First-principles data

## Rh₄Ni (space group #87)
DFT-PBEsol results
elastic stiffness c33: 416.4 GPa
elastic stiffness c44: 186.8 GPa
ν_H: 0.277
longitudinal wave speed c_L in a polycrystal: 6.304 km/s
transverse sound velocity v_t of the polycrystalline aggregate: 3.500 km/s
Θ_D (elastic): 494.3 K

## La₈SbAs₄S₃ (space group #166)
DFT-r2SCAN results
elastic stiffness c33: 108.7 GPa
elastic stiffness c44: 56.66 GPa
mixing enthalpy with respect to R3̄m La₈As₅S₃ and R3̄m La₈Sb₅S₃: 12.61 meV atom⁻¹
ν_H: 0.252
longitudinal wave speed c_L in a polycrystal: 4.668 km/s
transverse sound velocity v_t of the polycrystalline aggregate: 2.688 km/s

## RhPCl2 (space group P3m1)
vdW-DF2 results
elastic stiffness c33: 45.96 GPa
elastic stiffness c44: 6.54 GPa
ν_H: 0.301

## TiMo7N8 (space group P-6m2)
DFT-PBEsol results
elastic stiffness c33: 781.0 GPa
elastic stiffness c44: 239.2 GPa
ν_H: 0.241

## Y₅GeTe₄ (space group #87)
DFT-PBEsol results
elastic stiffness c33: 179.1 GPa
elastic stiffness c44: 21.43 GPa
ν_H: 0.279
longitudinal wave speed c_L in a polycrystal: 4.281 km/s
transverse sound velocity v_t of the polycrystalline aggregate: 2.370 km/s
Θ_D (elastic): 260.5 K

## Ir₂MgAl (space group #123)
DFT-PBEsol results
elastic stiffness c33: 342.9 GPa
elastic stiffness c44: 130.6 GPa
ν_H: 0.259
longitudinal wave speed c_L in a polycrystal: 5.282 km/s
transverse sound velocity v_t of the polycrystalline aggregate: 3.014 km/s
Θ_D (elastic): 415.1 K

## La₃RhAl₃Sn₂ (space group #189)
DFT-PBEsol results
elastic stiffness c33: 141.4 GPa
elastic stiffness c44: 69.54 GPa
ν_H: 0.247
longitudinal wave speed c_L in a polycrystal: 4.575 km/s
transverse sound velocity v_t of the polycrystalline aggregate: 2.652 km/s
Θ_D (elastic): 304.3 K

## Cs2LiIrBr6 (space group P-3m1)
DFT (LDA) results
elastic stiffness c33: 35.35 GPa
elastic stiffness c44: 4.38 GPa
ν_H: 0.307

## CuIn₄AlSe₈ (space group #111)
optB88-vdW results
elastic stiffness c33: 45.49 GPa
elastic stiffness c44: 22.95 GPa
ν_H: 0.288

## ordered Hf₀.₇₅Zr₀.₂₅IrSb (space group #111)
DFT-PBEsol results
elastic stiffness c33: 238.9 GPa
elastic stiffness c44: 60.54 GPa
highest zone-center phonon frequency of the computed cell: 230.8 cm-1
mixing enthalpy with respect to P4̄2m HfIrSb and P4̄2m ZrIrSb: 13.09 meV atom⁻¹
ν_H: 0.318
longitudinal wave speed c_L in a polycrystal: 4.405 km/s

## YScSi (space group #139)
DFT-PBEsol results
elastic stiffness c33: 188.7 GPa
elastic stiffness c44: 45.14 GPa
ν_H: 0.233
longitudinal wave speed c_L in a polycrystal: 5.947 km/s
transverse sound velocity v_t of the polycrystalline aggregate: 3.507 km/s
Θ_D (elastic): 412.4 K

## Zr₄NbGa₃ (space group #140)
DFT-r2SCAN results
elastic stiffness c33: 189.8 GPa
elastic stiffness c44: 32.31 GPa
ν_H: 0.316
longitudinal wave speed c_L in a polycrystal: 5.192 km/s
transverse sound velocity v_t of the polycrystalline aggregate: 2.693 km/s
Θ_D (elastic): 334.9 K

## CaPdCuGa₂ (space group #119)
DFT-PBEsol results
elastic stiffness c33: 108.7 GPa
elastic stiffness c44: 16.05 GPa
ν_H: 0.411
longitudinal wave speed c_L in a polycrystal: 3.898 km/s
transverse sound velocity v_t of the polycrystalline aggregate: 1.515 km/s
Θ_D (elastic): 194.3 K

## Hf₄GeC₂Bi (space group #187)
DFT-PBEsol results
elastic stiffness c33: 243.8 GPa
elastic stiffness c44: 93.81 GPa
ν_H: 0.262
longitudinal wave speed c_L in a polycrystal: 4.494 km/s
transverse sound velocity v_t of the polycrystalline aggregate: 2.553 km/s
Θ_D (elastic): 331.1 K

## TiVZn₄ (space group #123)
DFT-PBEsol results
elastic stiffness c33: 152.0 GPa
elastic stiffness c44: 110.2 GPa
ν_H: 0.308
longitudinal wave speed c_L in a polycrystal: 5.260 km/s
transverse sound velocity v_t of the polycrystalline aggregate: 2.769 km/s
Θ_D (elastic): 384.4 K

## TiCo₂Al₂ (space group #107)
DFT-PBEsol results
elastic stiffness c33: 192.7 GPa
elastic stiffness c44: 110.0 GPa
ν_H: 0.284
longitudinal wave speed c_L in a polycrystal: 6.884 km/s
transverse sound velocity v_t of the polycrystalline aggregate: 3.783 km/s
Θ_D (elastic): 541.5 K